Calculated properties

Formula, Symmetry, Method, Remark, Energy of mixing from TaNbP2 and TaNbC2 in the Pmm2 structure [meV/atom]
Ta4Nb4CP7, Imm2, rev-vdW-DF2, doubtful: it includes the strain energy of another functional's geometry, 58.42